First-principles data

Crystal; Symmetry; System; Theory; Remark; Result
Ag1 F5 K4; I4/m; -; DFT-r2SCAN; -; theoretical energy band gap 3.33 eV
Br6 K2 Nb1; P2_1/c; -; r²SCAN+rVV10; -; "mean atoms-in-molecules (AIM) charge on K 0.86 e; mean atoms-in-molecules (AIM) charge on Nb 1.97 e; mean atoms-in-molecules (AIM) charge on Br -0.62 e"
V6FeRu; Cmmm; -; DFT-r2SCAN; -; electronic density of states at the Fermi level N(EF) 0.58 per eV per atom
Tl3Tm2BiTe6; C2/m; -; r²SCAN+rVV10 shifted to the HSE06 gap; 4f levels left out; "theoretical excess of the optical onset over the energy gap 0.94 eV; threshold energy for direct absorption of 10 per micrometer 2.21 eV; linear absorption coefficient (direct transitions, 589 nm) 6.2 per μm; theoretical maximum power conversion efficiency of a 0.5 μm thick solar cell from direct absorption 10.3 %"
alunite (KAl3(SO4)2(OH)6); -; -; DFT-r2SCAN; -; "elastic constant C11 191 GPa; elastic constant C12 49.4 GPa; elastic constant C13 25.4 GPa; elastic constant C33 69.7 GPa; elastic constant C44 44.2 GPa; elastic constant C14 4.5 GPa"
Ir1 Pd1 Ta1; Cmcm; -; DFT-r2SCAN; -; "real part of the dielectric constant at a wavelength of 633 nm 9.2; imaginary part of the relative permittivity at 633 nm 28"
Cs3 P5 S18 Zr2; Cc; -; r²SCAN+rVV10; -; "mean Cs Bader volume 39.6 Å3; mean Zr Bader volume 12.5 Å3; mean P Bader volume 10.0 Å3; mean S Bader volume 31.5 Å3"
Br1 Cl6 Cs2 Nb1; P-1; -; r²SCAN with spin–orbit coupling; -; "spin splitting of the valence band 0.00 meV; spin-splitting parameter α of the valence band 0.00 eV Å; CB spin splitting 0.00 meV; linear spin-splitting coefficient of the conduction band 0.00 eV Å"
Au1 La2 Rh4 Sb3; P-4m2; -; DFT-r2SCAN; -; theoretical Eg^SOC 0.00 eV
Bi2 Co1 Hf6; P-62m; -; DFT-r2SCAN; -; "shear modulus G 66.4 GPa; Young's modulus 169 GPa; Poisson's ratio 0.27; crystallographic density Dx 13.5 g/cm³; bulk modulus B 121 GPa; A^U 0.20"
Ga4 Mn3 Ni9; P4/mmm; -; DFT-r2SCAN; -; "mean Mn Bader volume 10.5 Å3; mean Ni Bader volume 12.0 Å3; mean Ga Bader volume 12.1 Å3"
Ge4 Sr3 Zn4; Immm; -; DFT-r2SCAN; -; "elastic constant C44 37.5 GPa; elastic constant C55 52.6 GPa; elastic constant C66 34.5 GPa"
TiVZn6; P4/mmm; -; DFT-r2SCAN; -; average volume per atom 14.3 Å^3/atom
TiRh4Pt4; Cm; -; DFT-r2SCAN; -; "real part of the dielectric constant at a wavelength of 633 nm -17; imaginary part of the relative permittivity at 633 nm 36"
Fe3Ni4Rh; Pmma; -; DFT-r2SCAN; -; average volume per atom 11.5 Å^3/atom
Br3 Gd2 H2 I1; P3m1; -; DFT-HSE06; -; "theoretical minimum direct band gap 4.17 eV; theoretical Eg^SOC 3.69 eV"
Cs2 F6 In1 Li1; Fm-3m; -; DFT-r2SCAN; -; "shortest In–F bond length 2.10 Å; shortest Li–F bond length 2.24 Å; shortest Cs–F bond length 3.07 Å"
Ca1 Mn1 O6 Sr3; R-3c; -; r²SCAN+U shifted to the HSE06 gap; -; "index of refraction at 589 nm for light polarized perpendicular to the c-axis 2.06; nc(589 nm) 2.11"
Al1 F5 Na1; C2/c; -; DFT-r2SCAN; -; "DOS effective mass md* of the conduction band 6.5 m0; effective DOS Nc (T = 300 K) 4.2e+20 per cm³; CB1–CB2 separation within the CBM spin channel 0.00 eV; effective hole mass 8.7 m0; m*_DOS,h 7.4 m0; Nv at room temperature 5.1e+20 per cm³"
Ag1 Pd3 Sc4; P4/mmm; -; DFT-r2SCAN; -; "unscreened plasma frequency 5.91 eV; RMS Fermi velocity 6.13 ×10⁵ m/s; ρλ 8.85 ×10⁻¹⁶ Ω m²; ħω_p,min 5.84 eV; maximum Drude plasma frequency 5.94 eV; resistivity scaling figure of merit ρλ for the best axis 8.78 ×10⁻¹⁶ Ω m²"
Pt1 Y4; I4/m; -; DFT-r2SCAN; -; shortest Y–Pt bond length 2.99 Å
PdAg2Zn5; I4/mmm; -; DFT-r2SCAN; -; "abs. cross section per particle volume (small sphere in water, 400–700 nm) 21 μm²/μm³; abs. cross section per particle volume (small sphere in water, 700–1350 nm) 2.0 μm²/μm³"
Al5 Ca1 Ni1; P4/mmm; -; DFT-r2SCAN; metallic, and in good metals electrons carry most of the heat; "Pugh's ductility index (B/G) 1.26; vl 7.34 km/s; transverse elastic wave velocity vt 4.56 km/s; Debye velocity 5.03 km/s; characteristic Debye temperature Θ 579 K; theoretical minimum κL 1.4 W/(m·K)"
In3 Mn1 Pt12; P4/mmm; -; DFT-r2SCAN; metallic, and in good metals electrons carry most of the heat; "Pugh's ductility index (B/G) 3.31; vl 4.15 km/s; transverse elastic wave velocity vt 1.93 km/s; Debye velocity 2.17 km/s; characteristic Debye temperature Θ 257 K; theoretical minimum κL 0.71 W/(m·K)"
Cr2 Ge1 V1; Ama2; -; DFT-r2SCAN; -; "N_3d(EF) of V in states/(eV·V atom) 0.61; N_3d(EF) of Cr in states/(eV·Cr atom) 0.63; N_4s(EF) of Ge in states/(eV·Ge atom) 0.011; N_4p(EF) of Ge in states/(eV·Ge atom) 0.079"
Ag3 O4 Sr1; Pm-3n; -; DFT-r2SCAN; -; "unscreened plasma frequency 2.93 eV; RMS Fermi velocity 3.58 ×10⁵ m/s; ρλ 21.0 ×10⁻¹⁶ Ω m²"
Br4 Mn3 O4 Sb2; Cmce; Sb-121 Moessbauer spectrometry; r²SCAN+rVV10; -; "Sb isomer shift δ (vs. InSb) -3.87 mm/s; eQV_zz(Sb) 17.70 mm/s; zz component of the Sb electric-field-gradient tensor in its principal axis system -40.4 ×10²¹ V/m²; (Vxx − Vyy)/Vzz at the Sb site 0.57"
NaTiP2O7; P21/c; -; r²SCAN+U; -; "shear modulus G 36.0 GPa; Young's modulus 91.6 GPa; Poisson's ratio 0.27; crystallographic density Dx 2.98 g/cm³; bulk modulus B 65.1 GPa; A^U 0.66"
Bi1 Ga3 La2 Pd4; P-4m2; -; DFT-r2SCAN; -; "spectral reflectance R(λ) at 450 nm 40 %; spectral reflectance R(λ) at 550 nm 59 %; spectral reflectance R(λ) at 633 nm 64 %; spectral reflectance R(λ) at 650 nm 64 %"
Gd1 Sb1 Sc1; P4/nmm; -; r²SCAN+rVV10; -; "magnitude of the Sc quadrupole coupling constant 0.479 MHz; highest-frequency Sc NQR line 0.101 MHz; zz component of the Sb electric-field-gradient tensor in its principal axis system 3.70 ×10²¹ V/m²; (Vxx − Vyy)/Vzz at the Sb site 0.00; magnitude of the Sb quadrupole coupling constant 48.6 MHz; highest-frequency Sb NQR line 14.6 MHz"
Rb3HBrCl; P21/m; -; r²SCAN+rVV10 shifted to the HSE06 gap; -; "refractive index n for 589 nm light polarised normal to (001) 1.60; refractive index along the b axis at 589 nm 1.61; refractive index at 589 nm for light polarized along a 1.61"
PtRhSe4; C2/m; -; r²SCAN+rVV10; -; "unscreened plasma frequency 3.79 eV; RMS Fermi velocity 6.75 ×10⁵ m/s; ρλ 24.2 ×10⁻¹⁶ Ω m²; ħω_p,min 2.98 eV; maximum Drude plasma frequency 4.23 eV; resistivity scaling figure of merit ρλ for the best axis 19.0 ×10⁻¹⁶ Ω m²"